Compound; Case; Functional; Remark; Result
disordered RuO2 adlayer on Ru(0001) with surface OH coverage of 3.8 per nm² (model of native RuOx on Ru); "H2O adsorbed on a full inhibitor layer of aniline (bound by aniline + OH* → C6H6N* + H2O; 3.8 per nm²), 1.57 nm² supercell"; transition-state theory on optB88-vdW//r2SCAN+rVV10; "r2SCAN+rVV10 missed its lab check on layers' densities and losses; its electronic state is in doubt; one patch of a glass that a learned potential made"; "activation energy of non-dissociative desorption at 250 °C (Arrhenius) 1.00 eV; log10 of the first-order rate constant for molecular desorption in s⁻¹ at 150 °C 5.2; log10 of the first-order rate constant for molecular desorption in s⁻¹ at 250 °C 7.5; log10 of the first-order rate constant for molecular desorption in s⁻¹ at 350 °C 9.0; log10 of the first-order rate constant for molecular desorption in s⁻¹ at 450 °C 10.1"
bare W(110) surface; "tricarbonyl(trimethylenemethane)ruthenium adsorbed on a full inhibitor layer of aniline (bound by aniline → C6H6N* + ½ H2; 2.7 per nm²), less one molecule per cell,, 1.48 nm² supercell"; transition-state theory on r2SCAN+rVV10; "not checked against measurements; with estimated vibrations"; "activation energy of non-dissociative desorption at 250 °C (Arrhenius) 3.47 eV; log10 A (s⁻¹), molecular desorption, 250 °C 20.3; log10 of the first-order rate constant for molecular desorption in s⁻¹ at 150 °C -21.0; log10 of the first-order rate constant for molecular desorption in s⁻¹ at 250 °C -13.1; log10 of the first-order rate constant for molecular desorption in s⁻¹ at 350 °C -7.7"
dried a-SiO2 substrate with strained Si exposed at the surface and free OH at 1.4 groups/nm²; "bis(ethylcyclopentadienyl)ruthenium adsorbed on a full inhibitor layer of aniline (bound by aniline → C6H6N* + H*; 1.4 per nm²), less one molecule per cell,, 1.45 nm² supercell"; transition-state theory on ωB97M-V//r2SCAN+rVV10; "not checked against measurements; crowded by its periodic images; one patch of a glass that a learned potential made; the slab has a lower form; with estimated vibrations"; "activation energy of non-dissociative desorption at 250 °C (Arrhenius) 1.10 eV; log10 of the first-order rate constant for molecular desorption in s⁻¹ at 150 °C 5.2; log10 of the first-order rate constant for molecular desorption in s⁻¹ at 250 °C 7.7; log10 of the first-order rate constant for molecular desorption in s⁻¹ at 350 °C 9.4"
amorphous HfO2 surface bearing 6.7 OH groups per nm²; "methoxo(methyl)bis(methylcyclopentadienyl)hafnium adsorbed on a full inhibitor layer of ethanol (bound by EtOH + OH* → C2H5O* + H2O; 5.9 per nm²), 1.19 nm² supercell"; transition-state theory on rev-vdW-DF2//r2SCAN+rVV10; "not checked against measurements; one patch of a glass that a learned potential made; with estimated vibrations"; "activation energy of non-dissociative desorption at 250 °C (Arrhenius) 0.60 eV; log10 of the first-order rate constant for molecular desorption in s⁻¹ at 150 °C 11.5; log10 of the first-order rate constant for molecular desorption in s⁻¹ at 250 °C 12.9"
bare Ru(0001) surface; "bis(cyclopentadienyl)dimethylhafnium adsorbed on a full inhibitor layer of butanal (bound by butanal → C4H7O* + ½ H2; 3.8 per nm²), 1.57 nm² supercell"; transition-state theory on optB88-vdW//r2SCAN+rVV10; "not checked against measurements; with estimated vibrations"; "activation energy of non-dissociative desorption at 250 °C (Arrhenius) 0.75 eV; log10 of the first-order rate constant for molecular desorption in s⁻¹ at 150 °C 8.8; log10 of the first-order rate constant for molecular desorption in s⁻¹ at 250 °C 10.6; log10 of the first-order rate constant for molecular desorption in s⁻¹ at 350 °C 11.7"
bare Mo(110); "H2 adsorbed on a full inhibitor layer of trimethylamine (bound by NMe3 → C3H8N* + ½ H2; 3.3 per nm²), 1.54 nm² cell"; transition-state theory on rev-vdW-DF2//r2SCAN+rVV10; r2SCAN+rVV10 missed its lab check on layers' densities and losses; "activation energy of non-dissociative desorption at 250 °C (Arrhenius) 0.02 eV; log10 of the first-order rate constant for molecular desorption in s⁻¹ at 150 °C 12.8; log10 of the first-order rate constant for molecular desorption in s⁻¹ at 250 °C 12.8; log10 of the first-order rate constant for molecular desorption in s⁻¹ at 350 °C 12.8; log10 of the first-order rate constant for molecular desorption in s⁻¹ at 450 °C 12.8"
bare (100) face of TiN; "tricarbonyl(cycloheptatriene)molybdenum adsorbed on a full inhibitor layer of trimethoxy(propyl)silane (bound by Si(nPr)(OMe)3 → SiC5H13O2* + CH3O*; 1.7 per nm²), less one molecule per cell,, 1.78 nm² supercell"; transition-state theory on r2SCAN+rVV10; "not checked against measurements; with estimated vibrations"; "activation energy of non-dissociative desorption at 250 °C (Arrhenius) 2.04 eV; log10 A (s⁻¹), molecular desorption, 250 °C 20.2; log10 of the first-order rate constant for molecular desorption in s⁻¹ at 150 °C -4.1; log10 of the first-order rate constant for molecular desorption in s⁻¹ at 250 °C 0.6; log10 of the first-order rate constant for molecular desorption in s⁻¹ at 350 °C 3.7"
hydroxylated hexagonal La2O3(0001) slab with a surface OH concentration of 10.0 nm⁻²; bis(ethylcyclopentadienyl)ruthenium adsorbed, 1.20 nm² supercell; transition-state theory on HSE06-D3(BJ)//r2SCAN+rVV10; "not checked against measurements; the slab has a lower form; the surface has many forms, and lower ones may exist"; "activation energy of non-dissociative desorption at 250 °C (Arrhenius) 1.13 eV; log10 of the first-order rate constant for molecular desorption in s⁻¹ at 150 °C 4.2; log10 of the first-order rate constant for molecular desorption in s⁻¹ at 250 °C 6.8; log10 of the first-order rate constant for molecular desorption in s⁻¹ at 350 °C 8.5; log10 of the first-order rate constant for molecular desorption in s⁻¹ at 450 °C 9.8"
a-Si3N4 slab terminated by NH2 (4.3 nm⁻²) and NH (4.3 nm⁻²); (cyclopentadienyl)tris(dimethylamido)hafnium adsorbed, 1.16 nm² supercell; transition-state theory on r2SCAN+rVV10; "not checked against measurements; a lower, reacted state exists; one patch of a glass that a learned potential made; the slab has a lower form"; "activation energy of non-dissociative desorption at 250 °C (Arrhenius) 0.98 eV; log10 A (s⁻¹), molecular desorption, 250 °C 19.2; log10 of the first-order rate constant for molecular desorption in s⁻¹ at 150 °C 7.5; log10 of the first-order rate constant for molecular desorption in s⁻¹ at 250 °C 9.8; log10 of the first-order rate constant for molecular desorption in s⁻¹ at 350 °C 11.3; log10 of the first-order rate constant for molecular desorption in s⁻¹ at 450 °C 12.3"
bare Cu(110) surface; "HfCl4 adsorbed on a full inhibitor layer of aniline (bound by aniline → C6H6N* + ½ H2; 3.7 per nm²), less one molecule per cell,, 1.08 nm² supercell"; transition-state theory on r2SCAN+rVV10; "not checked against measurements; with estimated vibrations"; "activation energy of non-dissociative desorption at 250 °C (Arrhenius) 2.59 eV; log10 A (s⁻¹), molecular desorption, 250 °C 17.3; log10 of the first-order rate constant for molecular desorption in s⁻¹ at 150 °C -13.6; log10 of the first-order rate constant for molecular desorption in s⁻¹ at 250 °C -7.7; log10 of the first-order rate constant for molecular desorption in s⁻¹ at 350 °C -3.7"
bare Co(0001) surface; "MoCl5 adsorbed on a full inhibitor layer of butylphosphonic acid (bound by BuPO3H2 → PC4H10O3* + ½ H2; 5.4 per nm²), 1.47 nm² supercell"; transition-state theory on rev-vdW-DF2//r2SCAN+rVV10; "not checked against measurements; the adsorbed precursor is ionized, so this holds only at about one per cell; with estimated vibrations"; "activation energy of non-dissociative desorption at 400 °C (Arrhenius) 0.66 eV; log10 of the first-order rate constant for molecular desorption in s⁻¹ at 250 °C 10.5; log10 of the first-order rate constant for molecular desorption in s⁻¹ at 400 °C 11.9; log10 of the first-order rate constant for molecular desorption in s⁻¹ at 550 °C 12.8"
amorphous Al2O3 with 7.2 × 10¹⁴ F atoms/cm²; bis(ethylcyclopentadienyl)ruthenium adsorbed, 1.11 nm² supercell; transition-state theory on r2SCAN+rVV10; "not checked against measurements; one patch of a glass that a learned potential made; the slab has a lower form"; "activation energy of non-dissociative desorption at 250 °C (Arrhenius) 1.15 eV; log10 A (s⁻¹), molecular desorption, 250 °C 17.6; log10 of the first-order rate constant for molecular desorption in s⁻¹ at 150 °C 3.9; log10 of the first-order rate constant for molecular desorption in s⁻¹ at 250 °C 6.6; log10 of the first-order rate constant for molecular desorption in s⁻¹ at 350 °C 8.3; log10 of the first-order rate constant for molecular desorption in s⁻¹ at 450 °C 9.6"